DFT results

## atomic Ru adsorbed on Al-terminated RuAl(100) precovered with 7.4 Al per nm², supercell area of 1.07 nm²
rev-vdW-DF2 results
remark: this method missed its lab check on clean surfaces
ΔEf (reference: Ru(s)): 0.21 eV
adsorption energy penalty vs. the clean surface (positive = weaker binding): -1.32 eV

## an O vacancy in amorphous In-Zn oxide (In:Zn = 1:5), 150-atom sample no. 1, Fermi level at the conduction band minimum, against ½O2
DD-PBE0 results
remark: a learned potential made the glass; not checked against measurements
formation energy at the most stable site in charge state 0: 2.18 eV

## amorphous Si3N4, one H2 molecule, at one cell's bottleneck, in a ring of 4 Si and 4 N atoms, centred 1.8 Å from the nearest atom of the undisturbed glass, closest contact H to Si 1.87 Å
r²SCAN+rVV10 results
remark: not checked against measurements; a learned potential made the glass; for the intact gas, which may also react with the glass
permeation barrier (highest point on the lowest-barrier path through the glass, relative to the free gas): 3.15 eV
bottleneck energy of the easiest diffusion path through the glass, relative to the most stable site: 2.98 eV
ZPE correction to the permeation barrier: 0.23 eV

## an adlayer of MeCp on Sc/Si-terminated ScSi(010) (axes c < a < b), 1.6 nm² cell
RPBE//rev-vdW-DF2 results
remark: not checked against measurements
mean formation energy per adsorbate at 0.6 per nm², against CH4(g) and H2(g): 6.03 eV
mean formation energy per adsorbate at 1.3 per nm², against CH4(g) and H2(g): 6.07 eV
mean formation energy per adsorbate at 1.9 per nm², against CH4(g) and H2(g): 6.21 eV
mean formation energy per adsorbate at 2.5 per nm², against CH4(g) and H2(g): 6.38 eV
mean formation energy per adsorbate at 3.1 per nm², against CH4(g) and H2(g): 6.73 eV
mean formation energy per adsorbate at 4.4 per nm², against CH4(g) and H2(g): 7.38 eV

## the gas-phase dissociation AlMe(nPr)⁻ → AlMe + nPr⁻
ωB97M-V//ωB97X-D3(BJ) results
remark: not checked against measurements
dissociation energy at 0 K: 2.62 eV

## clean Si(100)-p(2×2) surface with asymmetric dimers, S atom (in FS; bonded to F, and to Si of the surface) of reacted SF4 (split into FS (on Si) and 3 × F (on Si)), θ = 0.85 nm⁻²
HSE06 ΔSCF on r²SCAN+rVV10 geometries results
remark: its lab check passed, but had no case like this; other products may be lower; less sure, as electrons probably drifted into a level that the hole pulls down
S 2p3/2 BE (vs. E_vac of the adsorbate-free surface, one-point calibration to experiment): 168.21 eV

## gas-phase dissociative ionization e⁻ + Ge(vinyl)4 → Ge(vinyl)3⁺ + C2H3 + 2 e⁻
r²SCAN-D4//ωB97X-D3(BJ) results
remark: not checked against measurements
thermodynamic energy threshold E_thr at 0 K: 9.50 eV

## baddeleyite (zirconium oxide), vanadium substituting for zirconium, charge +1, atom: O with 1 V at 1.73 Å and 2 Zr at 2.33 to 2.34 Å, 1.7 Å from the defect
PBEsol ΔSCF on r²SCAN geometries results
remark: such values missed their lab check
O 1s XPS chemical shift vs. the equivalent site in the defect-free crystal: 0.87 eV
O 1s core-level shift with respect to the site-averaged pristine bulk value: 0.65 eV

## gas-phase reaction SiCl3(CH2CH2CH3) + Si(O)(OSiH3)3 → SiCl3(CH2CH2CH2) + Si(OH)(OSiH3)3, second reactant: a molecular model of a non-bridging oxygen, which is an Si-O radical; surface modeled: silica
ωB97X-D3(BJ) results
internuclear separation of the reacting C–H bond in the first reactant: 1.10 Å
first-reactant Mayer bond order for the C–H bond that undergoes reaction: 0.97
Hirshfeld charge of the reaction-site C atom in the first reactant: -0.12 e

## surface reaction CCHCHCHC(ads) + O(ads) → CCHCCHC(ads) + OH(ads) on Ni(111)
rev-vdW-DF2 results
remark: a much lower path may exist
C-H separation at the saddle point for the dissociating bond: 1.44 Å
hydrogen-oxygen distance in the activated complex (bond being formed): 1.27 Å
absolute value of the transition-state imaginary frequency, frozen slab: 1544 cm-1
net charge on the adsorbate at the saddle point (Bader partitioning): -1.69 e
ZPVE correction to the forward barrier height: -0.20 eV

## the gas-phase dissociative electron attachment e⁻ + nPrCHO → CH2CHO⁻ + C2H5, parent molecule: butanal
CCSD(T)//ωB97X-D3(BJ) results
remark: not checked against measurements
thermodynamic energy threshold E_thr at 0 K: 1.69 eV

## tantalum metal in Im-3m, cubic, uniaxial strain εzz, z ⊥ (110), εxx = εyy = εxy = 0
DFT-r2SCAN results
small-strain constrained modulus: 295 GPa

## amorphous Al2O3 film surface carrying 7.2 fluorine atoms per nm², reaction Al* + 3 F* + HI(g) → Al vacancy + AlF2I(g) + HF(g) at a top Al atom (originally bonded to 2 O and 2 F), 1.11 nm² supercell
RPBE//r²SCAN+rVV10 results
remark: r2SCAN+rVV10 missed its lab check on which materials etch; one patch of a glass that a learned potential made; the surface is metastable, as it has a lower form
overall reaction energy per atom removed: 2.03 eV

## SiO2(101) (α-cristobalite, 4.9 single silanols/nm²), band of the bend of OH bonded to Si (the highest in wavenumber of 3 such; one mode per cell) at the reacting site after the step O-H* + Hf(OMe)4 → O-Hf(OMe)3* + MeOH, 1.6 nm² surface cell
DFT-PBEsol results
remark: not checked against measurements; the product may have lower forms
IR intensity per cell from the dynamic dipole normal to the surface: 3.6 km/mol

## orthorhombic antipolar HfO2 (space group No. 61, Pbca) containing titanium on 6.25% of its cation sites, in-plane lattice fixed to the polar phase's (001) plane at -2% biaxial strain, most stable orientation of this phase, one Hf30Ti2O64 special quasirandom structure
DFT (LDA) results
remark: not checked against measurements
total energy relative to the ferroelectric orthorhombic (Pca2_1) film: -46.3 meV per formula unit

## wurtzite zinc(II) oxide in P6_3mc, hexagonal, lanthanum substituting for zinc (La_Zn)
DFT-HSE06 results
remark: a further charge may be stable; this method missed its lab check
most positive thermodynamically stable charge state: 1 e
lowest stable charge state: 0.00 e

## β-phase Ga2O3 (010) facet with a hydroxyl layer of 5.8 terminally bound and 5.8 bridge-bonded OH per nm², C atom (in C9H24HfN3; bonded to 3 H and C; one of 3 alike) of the adsorbed product of the step O-H* + Hf(NEtMe)4 → O-Hf(NEtMe)3* + HNEtMe, θ = 0.73 nm⁻²
r²SCAN ΔSCF on r²SCAN+rVV10 geometries results
remark: not checked against measurements; the product may have lower forms
C 1s XPS chemical shift with respect to C bonded to 3 H and one C in gaseous tetrakis(ethylmethylamido)hafnium: -0.80 eV
initial-state part of the C 1s shift (relative to C bonded to 3 H and C in gaseous Hf(NEtMe)4): -0.01 eV
final-state (screening) part of the C 1s shift (relative to C bonded to 3 H and C in gaseous Hf(NEtMe)4): -0.79 eV

## amorphous indium gallium zinc oxide with an atomic ratio of In:Ga:Zn = 10:1:1, nearest metal to an H on metal at an O vacancy holding two H (charge +2)
DFT-r2SCAN results
remark: such values missed their lab check, which had only other elements; a learned potential made the glass
4-site mean of the magnitude of C_Q = eQV_zz/h for In-115 where the atom in question is In: 173 MHz
minimum magnitude of the ¹¹⁵In quadrupolar coupling constant C_Q over 4 In sites: 62 MHz
magnitude of the ¹¹⁵In NQCC C_Q, highest of 4 In-occupied sites: 286 MHz
standard deviation (1σ) of the magnitude of the ¹¹⁵In quadrupolar coupling constant C_Q over 4 In sites: 97 MHz

## gas-phase dissociation CoCl2(OMe2)⁻ (in loosely held pieces) → CoCl(OMe2)⁻ (as loosely held pieces) + Cl
ωB97M-V//ωB97X-D3(BJ) results
remark: not checked against measurements
dissociation energy at 0 K: 5.32 eV

## the aqueous cleavage of the Si-N bond of Si(NH2)-NH at a corner of the cage Si4(NH)6, whose other corners bear H (a cluster model of silicon nitride) by H3PO4, 3 further explicit waters, etchant at 1 mol/L, direct path with no adduct
ωB97M-V/C-PCM//B3LYP-D4 results
remark: this method missed its lab check
ΔG of the reactant complex vs. separated reactants (25 °C): -0.7 kJ mol⁻¹
relative free energy of the TS (Si-O formation and Si-N cleavage, separated reactants = 0, 25 °C): 19.0 kJ mol⁻¹
Gibbs free energy change from the separated reactants to the product complex at 25 °C: -132.7 kJ mol⁻¹

## gas-phase reaction Co(EtCp)2 → Co(cyclo[C(CH2)CHCHCHCH])(EtCp) + CH3
rev-vdW-DF2//PBE0-D3(BJ) results
remark: not checked against measurements; a ground state's spin is unsure
reaction enthalpy at 298 K: 213.9 kJ mol⁻¹

## BPSG oxide with atomic ratios B/Si = 3/14 and P/Si = 2/14 (simulation cell Si28B6P4O75), reaction Si-O + HF → Si-F + H-O of one molecule with one Si-O bond, one bond chosen as representative, 1.62 Å long, coordination 4 O at the attacked Si and 2 Si at the leaving O, angle at that O 143°
r²SCAN on r²SCAN+rVV10 geometries results
remark: not checked against measurements; the glass is a bond-switching model
pre-reactive complex energy relative to the separated reactants (free molecule and empty glass): -0.17 eV

## gaseous NbMe5, name: pentamethylniobium
binary-encounter-Bethe (BEB) theory on Hartree-Fock orbitals with an ωB97M-V threshold results
remark: not checked against measurements; Hartree-Fock's electronic state may differ from DFT's
Maxwellian-averaged ionization rate coefficient at an electron temperature of 2 eV: 6.2e-16 m³/s
Maxwellian-averaged ionization rate coefficient at an electron temperature of 3 eV: 4.7e-15 m³/s
Maxwellian-averaged ionization rate coefficient at an electron temperature of 5 eV: 2.9e-14 m³/s
Maxwellian-averaged ionization rate coefficient at an electron temperature of 10 eV: 1.5e-13 m³/s

## surface reaction CH3CHC(O)CHCHCHCH(ads) + O(ads) → CH3CHC(O)CHCHCHC(ads) + OH(ads) on Ir(111)
harmonic transition-state theory on rev-vdW-DF2 results
remark: this method missed its lab check on barriers
log10 of the forward reaction rate per site in s⁻¹ at unit coverages and 200 °C: 0.0
log10 of the forward reaction rate per site in s⁻¹ at unit coverages and 300 °C: 2.5
log10 of the forward reaction rate per site in s⁻¹ at unit coverages and 400 °C: 4.2
base-10 logarithm of the per-site reverse rate constant in s⁻¹ at 300 °C and unit coverages: 4.3

## cation-deficient wurtzite Al0.75Sc0.25N with 2.08% of cation sites vacant to compensate Hf on 6.25% of cation sites, (0001) thin film under 0% biaxial strain, one quasirandom Al32Sc12Hf3N48 supercell
r²SCAN+rVV10 results
remark: this method missed its lab check
thickness-mode electromechanical coupling coefficient kt²: 20.3 %

## surface reaction RhH(CO)4(ads) + O(ads) → RhH(CO)3(ads) + CO2(ads) on Rh(111)
harmonic transition-state theory on rev-vdW-DF2 results
remark: this method missed its lab check on barriers; a bond is so stretched that an adsorbate may be little more than its pieces; the barrier may be far too high, as the path may not begin at the reactant's lowest pose; only an estimate, as no saddle converged
log10 of the forward reaction rate per site in s⁻¹ at unit coverages and 200 °C: -1.7
log10 of the forward reaction rate per site in s⁻¹ at unit coverages and 300 °C: 0.9
log10 of the forward reaction rate per site in s⁻¹ at unit coverages and 400 °C: 2.7

## Ru in P63/mmc, in hydrostatic tension
DFT-r2SCAN results
remark: not checked against measurements; approximate; only a few wavevectors were tested
σ_true at first loss of stability (by phonon softening): 44.3 GPa
mean linear engineering strain at the first instability: 8.1 %

## the reaction MoCl4* + H* → MoCl3* + HCl* on Mo(321)
harmonic transition-state theory on RPBE//rev-vdW-DF2 results
remark: probably too high; only an estimate, as no saddle converged; a reactant or product has no intact minimum
log10 of the forward reaction rate per site in s⁻¹ at unit coverages and 200 °C: -14.5
log10 of the forward reaction rate per site in s⁻¹ at unit coverages and 300 °C: -9.4
log10 of the forward reaction rate per site in s⁻¹ at unit coverages and 400 °C: -5.8

## gaseous ZnMe(hfac), hfac: hexafluoroacetylacetonato
PBE0-D3(BJ) results
dipole moment of the molecule, μ: 0.31 D
HOMO energy level: -8.22 eV
theoretical HOMO–LUMO gap: 5.26 eV
ZPE: 270.1 kJ mol⁻¹
molar entropy under standard conditions of pressure, 298 K: 536 J/(mol K)
harmonic vibrational frequency of the most intense IR band: 1241 cm-1

## tetragonal (P42/nmc) phase of ZrO2 doped with Cr on 12.5% of cation sites, with 3.12% of the O sites vacant for charge compensation, 0 GPa, Zr28Cr4O62 quasirandom supercell, single configuration
HSE06 on r²SCAN+rVV10 geometries results
remark: not checked against measurements; the tetragonal cell is distorted, and is tetragonal only on average
HOMO energy relative to the polar Pca2_1 phase, anion-aligned: 0.19 eV
conduction band edge relative to that of the polar Pca21 phase, with levels aligned at the anions: -0.32 eV

## InGaZnO4 in P2/m, Al on Zn's site next to a vacancy of In, Ga and Zn ordered in rows, charge -1, spin 1/2, on the In site with 6 O at a mean 2.19 Å, about Cs symmetry, nucleus: Ga with 5 O at 1.87 to 2.17 Å, 3.7 Å from the atom with the most spin, mean of 2 alike
DD-PBE0 on HSE06 geometries results
e²qQ/h for ⁶⁹Ga: 9.53 MHz
site spin magnetisation (Voronoi-cell integration): -0.001 electrons

## molybdenum disilicide, step running along the [001] direction on the (110) facet, C11b structure, unreconstructed, one layer high, from the vicinal (310) surface with terraces 4.5 Å wide
LDA on rescaled PBEsol geometries results
remark: the same calculation in r2SCAN+rVV10 missed its lab check
energy to form one repeat length of step edge: 1507 meV
formation energy per unit length of step edge: 193.4 meV/Å